First-principles data

crystal, symmetry, case, functional, result
Li2NiO6I, R3, "Pt substituting for Ni, 1 in 4", vdW-DF2, density of states within about 0.4 eV of the Fermi level 0.281 states/eV per atom; spin polarisation near the Fermi level 48.40 %; net spin moment of the cell 4.016 μB; largest spin moment on one atom 1.060 μB
Ti₂IrNiCu₂Al₂, P4̄m2, "cadmium atom occupying a copper lattice site (CdCu) (site 1 of 2), 1 of 8 replaced", DFT (PBEsol), substitution energy 1.26 eV